{"compound": "Au2Cu", "space_group": "I4/mmm", "system": "Cd_Au center, 1 out of 18", "method": "r²SCAN", "remark": "doubtful: the cells may differ in a second way, such as a distortion that only some of them made, so their differences needn't come from the stated change", "density of states within about 0.4 eV of the Fermi level [states/eV per atom]": 0.268}
{"compound": "PNF2", "space_group": "Cmc2_1", "system": "As_P center, 1 out of 8", "method": "DD-RSH-CAM", "calculated widest gap near the Fermi level [eV]": 9.882, "calculated gap between filled and empty levels [eV]": 9.882}
{"compound": "Li5Y3", "space_group": "Amm2", "method": "r2SCAN-L", "remark": "doubtful: it includes the strain energy of another functional's geometry", "formation energy [eV/atom]": 0.2}
{"compound": "Ni3In7", "space_group": "Im-3m", "method": "HSE06", "density of states within about 0.4 eV of the Fermi level [states/eV per atom]": 0.211}
{"compound": "Ag3InSn2", "space_group": "Cmcm", "system": "(010) slab, d_slab = 4.3 Å", "method": "HSEsol", "calculated band gap [eV]": 0.0}
{"compound": "AgIn2Sn2", "space_group": "I4mm", "method": "HISS", "density of states within about 0.2 eV of the Fermi level [states/eV per atom]": 0.371}
{"compound": "Y5RhAu4", "space_group": "P4/mmm", "system": "(110) slab, d_slab = 10.0 Å", "method": "vdW-DF", "remark": "doubtful: it includes the strain energy of another functional's geometry", "surface energy [J/m2]": 1.2}
{"compound": "TiNbSi4", "space_group": "F222", "system": "(110) slab, d_slab = 8.3 Å", "method": "PBEsol", "surface energy [J/m2]": 2.7}
{"compound": "Ti3PtO", "space_group": "I4/mcm", "system": "Zr_Ti center (15-fold site), 16.7% Zr substitution", "method": "LDA", "density of states within about 0.4 eV of the Fermi level [states/eV per atom]": 0.987}
{"compound": "MgFe6P4", "space_group": "P-6m2", "system": "As_P center (6-fold site), 1 out of 12", "method": "r²SCAN", "lattice constant a [Å]": 6.544, "lattice constant c [Å]": 3.341, "mean distance from the doped site to its 6 nearest neighbours [Å]": 2.327, "change in volume per atom [%]": 1.034}
{"compound": "Co5Si", "space_group": "P4/mmm", "system": "(101) slab, d_slab = 5.0 Å", "method": "HSE06", "remark": "doubtful", "work function [eV]": 4.2}
{"compound": "YScAg4", "space_group": "P4/mmm", "system": "(110) surface, 10.1 Å film", "method": "r²SCAN", "surface energy [J/m2]": 1.1}
{"compound": "Ag2PbBr4", "space_group": "C2/m", "system": "(110) slab, d_slab = 8.5 Å", "method": "HSE06", "remark": "doubtful: it includes the strain energy of another functional's geometry", "surface energy [J/m2]": 0.1}
{"compound": "Au3Ge2", "space_group": "P-1", "system": "(010) slab, d_slab = 15.8 Å", "method": "LDA", "remark": "doubtful", "density of states within about 0.2 eV of the Fermi level [states/eV per atom]": 0.408}
{"compound": "PdCu2Sn2", "space_group": "P-6m2", "system": "(11-20) slab, d_slab = 8.8 Å", "method": "SOGGA", "work function [eV]": 4.6}
{"compound": "TaW2Mo", "space_group": "Imm2", "system": "(010) surface, 4.5 Å film", "method": "PBEsol", "surface energy [J/m2]": 3.2}
{"compound": "Ba2LaRhO6", "space_group": "Fm-3m", "method": "r²SCAN", "density of states within about 0.4 eV of the Fermi level [states/eV per atom]": 0.321, "spin polarisation near the Fermi level [%]": -95.97, "largest spin moment on one atom [μB]": 1.060}
{"compound": "ZrNiGe half-Heusler", "method": "r²SCAN", "formation energy [eV/atom]": -0.9}
{"compound": "Ag2H2F5", "space_group": "Immm", "system": "(010) slab, d_slab = 9.6 Å", "method": "HSE03", "calculated band gap [eV]": 0.0}
{"compound": "NbCrNi14", "space_group": "P4/mmm", "method": "PBEsol", "lattice constant a [Å]": 4.976, "lattice constant c [Å]": 6.977}
{"compound": "FePt2Au", "system": "(11-20) film, about 8 Å thick, with Ag for the outermost Au", "method": "r²SCAN", "work function [eV]": 4.6}
{"compound": "Cr23C6", "space_group": "Fm-3m", "system": "Lu_Cr center (3-fold site), 1 out of 23", "method": "SevenNet-l3i5 (machine-learned potential)", "substitution energy [eV]": 1.9}
{"compound": "Ba6Pd2Zn", "space_group": "P-31m", "system": "(11-20) slab, d_slab = 7.9 Å", "method": "HSE06", "remark": "doubtful: it includes the strain energy of another functional's geometry", "surface energy [J/m2]": 0.4}
{"compound": "Ta2NiPtSi2", "space_group": "P-4m2", "method": "HSE06", "remark": "doubtful: it includes the strain energy of another functional's geometry", "energy of mixing from TaPtSi and TaNiSi in the F-43m structure [meV/atom]": -20.62}
{"compound": "V5Co8", "space_group": "R-3m", "system": "(10-11) slab, d_slab = 3.9 Å", "method": "PBEsol", "density of states within about 0.2 eV of the Fermi level [states/eV per atom]": 1.399, "spin polarisation near the Fermi level [%]": -20.16, "largest spin moment on one atom [μB]": 1.099}
{"compound": "ZrVSnSe6", "space_group": "Cm", "system": "2D sheet, 2L", "method": "rVV10", "net magnetic moment [μB/atom]": 0.1}
{"compound": "Sr8Cu7Pd", "space_group": "Pmm2", "system": "intermediate defect pair", "method": "r²SCAN", "density of states within about 0.4 eV of the Fermi level [states/eV per atom]": 0.568}
{"compound": "MgPb2SnSe4", "space_group": "C2/m", "method": "r²SCAN", "calculated smallest direct gap [eV]": 0.840}
{"compound": "δ-FeAl3Si2", "space_group": "Pbcn", "system": "Ga_Al center (10-fold site), 1 out of 12", "method": "PBEsol", "substitution energy [eV]": 0.2}
{"compound": "Al2GeO5", "space_group": "Cmcm", "system": "(001) slab, d_slab = 14.2 Å", "method": "SCAN", "remark": "doubtful: it includes the strain energy of another functional's geometry", "surface energy [J/m2]": 1.7}
{"compound": "Sr2CuGe2O7", "space_group": "P-42_1m", "method": "r2SCAN+D3(BJ)", "largest spin moment on one atom [μB]": 0.703}
{"compound": "MgHg2S3", "space_group": "Imm2", "system": "(010) slab, d_slab = 6.1 Å", "method": "HISS", "electron affinity [eV]": 4.0}